Compound & System & Method & Remark & Result \\
\hline
bare, unpassivated (-111) surface of the monoclinic polymorph of HfO$_2$ & C atom (in C5H7O2; bonded to O and 2 C; one of 2 alike) of reacted acetylacetone (enol) (split into C5H7O2 (on Hf) and H (on O)), coverage 0.76 per nm² & r2SCAN ΔSCF on r2SCAN+rVV10 geometries & not checked against measurements; other products may be lower; less sure, as electrons probably drifted into a level that the hole pulls down & C 1s XPS binding-energy shift w.r.t. C bonded to O and 2 C in gas-phase 2,4-pentanedione (Hacac), bond lengths C-O 1.25 Å and C-C 1.43 to 1.50 Å -0.54 eV; final-state (screening) part of the C 1s shift (relative to C bonded to O and 2 C in gaseous Hacac, C-O 1.25 Å, C-C 1.43 to 1.50 Å) -1.38 eV \\
Ir(111), with a quarter layer of O in fcc hollows (2×2) & C atom (bonded to 3 H and C; one of 3 alike) of intact adsorbed tBuOH, coverage 0.98 per nm² & PBEsol ΔSCF on r2SCAN+rVV10 geometries & not checked against measurements; the hole is probably overscreened in this small cell & core-level C 1s binding-energy shift (relative to C bonded to 3 H and C in gaseous tBuOH, after adding the adsorbate-free surface's work function) -0.38 eV \\
α-cristobalite SiO2(101) with 2.4 OSiMe3 and 2.4 OH per nm² & C atom (in a molecule with no bond to the surface; bonded to 2 H, O and C; one of 3 alike) of intact adsorbed (3-aminopropyl)triethoxysilane, coverage 0.61 per nm² & r2SCAN ΔSCF on r2SCAN+rVV10 geometries & not checked against measurements; one of several forms of this termination & core-level C 1s binding-energy shift (relative to C bonded to 2 H, O and C in gaseous APTES) -0.32 eV; initial-state part of the C 1s shift (relative to C bonded to 2 H, O and C in gaseous APTES) 0.22 eV; final-state (screening) part of the C 1s shift (relative to C bonded to 2 H, O and C in gaseous APTES) -0.54 eV \\
clean (100) surface of germanium with p(2×2) ordering of buckled dimers & C atom (bonded to H and 2 C, and to Ge of the surface) of intact adsorbed pyrrole, coverage 0.78 per nm² & r2SCAN ΔSCF on r2SCAN+rVV10 geometries & not checked against measurements & core-level C 1s binding-energy shift (relative to C bonded to H and 2 C in gaseous pyrrole) -0.05 eV; initial-state part of the C 1s shift (relative to C bonded to H and 2 C in gaseous pyrrole) 2.17 eV; final-state (screening) part of the C 1s shift (relative to C bonded to H and 2 C in gaseous pyrrole) -2.22 eV \\
hydroxylated (0001) surface of α-Al$_2$O$_3$ with a bridging OH density of 15.3 nm⁻² & C atom (in C6H17HfN2O; bonded to 3 H and N; one of 2 alike) of the adsorbed product of the step O-Hf(NEtMe)3* + H2O → O-Hf(NEtMe)2(OH)* + HNEtMe (earlier: Hf(NEtMe)4 binds at O-H and loses NEtMe as HNEtMe), coverage 0.73 per nm² & PBEsol ΔSCF on r2SCAN+rVV10 geometries & not checked against measurements; the product may have lower forms & core-level C 1s binding-energy shift relative to C bonded to 3 H and N in gaseous Hf(NEtMe)4, a mean over 4 such atoms -1.31 eV \\
adsorbate-free β-Si$_3$N$_4$(10-10) & C atom (bonded to 2 H, C and O) of intact adsorbed EtOH, coverage 0.76 per nm² & PBEsol ΔSCF on r2SCAN+rVV10 geometries & not checked against measurements; a bond of the surface opens; less sure, as electrons probably drifted into a level that the hole pulls down & ΔBE C 1s vs. C bonded to 2 H, O and C in EtOH(g) 1.48 eV \\
adsorbate-free Ru(0001) & C atom (bonded to H and C, and to 3 Ru of the surface) of intact adsorbed dicobalt hexacarbonyl tert-butylacetylene, coverage 0.63 per nm² & PBEsol ΔSCF on r2SCAN+rVV10 geometries & not checked against measurements; partly dissociated, with a bond stretched by over 18% & core-level C 1s binding-energy shift (relative to C bonded to H, C and 2 Co in gaseous CCTBA, after adding the adsorbate-free surface's work function) -0.98 eV \\
bare θ-TaN(0001), ending in Ta & C atom (in CH3; bonded to 3 H, and to 3 Ta of the surface) of reacted SiMe3Cl (split into C2H6Si (on Ta), CH3 (on Ta) and Cl (on Ta)), coverage 1.12 per nm² & r2SCAN ΔSCF on r2SCAN+rVV10 geometries & not checked against measurements; the surface is metastable, as it has a lower form; other products may be lower & C 1s CLS (reference: C bonded to 3 H and Si in gaseous SiMe3Cl, adsorbate-free surface WF added) -0.65 eV; initial-state part of the C 1s shift (relative to C bonded to 3 H and Si in gaseous SiMe3Cl, after adding the adsorbate-free surface's work function) 2.62 eV; final-state (screening) part of the C 1s shift (relative to C bonded to 3 H and Si in gaseous SiMe3Cl, after adding the adsorbate-free surface's work function) -3.27 eV \\
bare monoclinic ZrO2(-111) & C atom (in C2H5; bonded to 2 H and C, and to Zr of the surface; C-C 1.53 Å, C-surface Zr 2.39 Å) of the adsorbed product of the step ZnEt* → Zn* + Et* (earlier: ZnEt2 dissociates at its bond to Et), coverage 0.75 per nm² & r2SCAN ΔSCF on r2SCAN+rVV10 geometries & not checked against measurements; the product may have lower forms & C 1s core-level shift (CLS) relative to C bonded to 3 H and C in gas-phase ZnEt2 -2.27 eV; initial-state part of the C 1s shift (relative to C bonded to 3 H and C in gaseous ZnEt2) 0.01 eV; final-state contribution to the C 1s core-level binding-energy shift relative to C bonded to 3 H and C in gas-phase ZnEt2 -2.28 eV \\
TiO$_2$(110) (rutile, clean surface) & C atom (in C6H14N; bonded to 3 H and C; one of 4 alike) of the adsorbed product of the step SiH3(NiPr2) → SiH3* + NiPr2*, coverage 0.87 per nm² & HSE06 ΔSCF on r2SCAN+rVV10 geometries & not checked against measurements; the product may have lower forms & BE(C 1s) − BE(C 1s, C bonded to 3 H and C in SiH$_3$(NiPr$_2$) gas) -0.33 eV \\
(0001) face of SiC (4H polytype) bearing one OH per uppermost Si atom & C atom (in C8H26N4Zr; bonded to 3 H and N; one of 8 alike) of reacted Zr(NMe2)4 (turned into C8H26N4Zr (with H2 from the slab, on O)), coverage 1.02 per nm² & PBEsol ΔSCF on r2SCAN+rVV10 geometries & not checked against measurements; an idealized termination; other products may be lower & C 1s CLS relative to gas-phase Zr(NMe2)4 reference (C bonded to 3 H and N, mean over 8 atoms) -0.59 eV \\
bare TiN(100) & C atom (in C4H10O3P; bonded to 3 H and C) of reacted BuPO3H2 (split into C4H10O3P (on Ti) and H (on Ti)), coverage 0.56 per nm² & RPBE ΔSCF on r2SCAN+rVV10 geometries & not checked against measurements; other products may be lower; the hole is probably overscreened in this small cell; a charge-transfer final state, so the main line may lie higher & core-level C 1s binding-energy shift (relative to C bonded to 3 H and C in gaseous BuPO3H2, after adding the adsorbate-free surface's work function) -1.81 eV \\